## a Si dangling bond (backed by two Si and one O) with added Cl near the interface of La-doped HfO2/SiO2 on Si(001), 0.4 Å into the Si from interface 4, the lower (001) face of Si against SiO2
DFT-r2SCAN results
remark: one site in one model; the site was built around H, so may be tight; a lower structure may be missing; not checked against measurements
ΔE_pass (molecular Cl2 reference, EF at Si midgap, negative if exothermic): -3.17 eV
reaction energy for passivation by HCl with release of 1/2 H2 (EF at Si mid-gap, negative = exothermic): -2.20 eV

## an O vacancy with added Cl near the interface of amorphous HfO2 on amorphous In3GaZn2O8, 0.5 Å into the amorphous In3GaZn2O8 from interface 1
DFT-r2SCAN results
remark: one site in one model; a lower structure may be missing; not checked against measurements
passivation reaction energy referenced to Cl2 molecules, with the Fermi level at mid-gap of amorphous In3GaZn2O8 (negative = exothermic): -1.78 eV
reaction energy for passivating the defect with HCl and liberating 1/2 H2, Fermi level at the middle of the amorphous In3GaZn2O8 band gap (exothermic negative): -0.81 eV